{"compound": "Sn2PbSi", "space_group": "Pmm2", "system": "+1.5% biaxial strain in the (001) plane", "method": "GGA-PBE", "maximum first-shell Si–neighbour separation r_max [Å]": 2.770, "strain perpendicular to the (001) plane [%]": -1.476}
{"compound": "Ni4Si3Ge", "space_group": "Pm", "system": "-2.25% biaxial strain in the (001) plane", "method": "GGA-PBE", "maximum first-shell Si–neighbour separation r_max [Å]": 2.691, "strain perpendicular to the (001) plane [%]": 2.660}